formula  symmetry  case  functional  remark  result
Mo1 Pd7  I4/mmm, #139  -2.25% equibiaxial strain in (100)  HSE06 hybrid DFT  -  calculated electronic band gap 0.00 eV
Hf2 Se4 Te2 V1  C2/m, #12  -  r2SCAN+D3(BJ)  -  formation enthalpy -1.05 eV per atom
Sn1 Ti2  P6_3/mmc, #194  +2.4% [1-100]/[0001] shear strain  r2SCAN meta-GGA  -  average nearest-neighbor distance ⟨dNN⟩ 2.757 Å; minimum first-shell coordination distance d_min of Ti 2.731 Å; distance from titanium to the furthest atom in its first coordination sphere 3.102 Å
Co2 Ni3 Pt5  C2/m, #12  -  r2SCAN-L  doubtful: it includes the strain energy of another functional's geometry  formation enthalpy -0.07 eV per atom
Ta2SiC  P63/mmc  -  rVV10  doubtful: it includes the strain energy of another functional's geometry  formation enthalpy -0.45 eV per atom
Li1 O6 Pb2 Ti1  R3, #146  -  AM05  -  density of states within about 0.2 eV of the Fermi energy 0.292 states/eV per atom
Ga2AlP3  Cm  +2% biaxial strain in the (010) plane  DFT (PBEsol)  -  electron band mass 0.28 m_0
As3 Ba1  C2/m, #12  +1% [001] uniaxial strain  DFT (PBEsol)  -  density of states within about 0.2 eV of the Fermi energy 0.122 states/eV per atom; ΔE vs. the undeformed cell 0.420 meV per atom; σ_uniaxial (tensile > 0) 0.512 GPa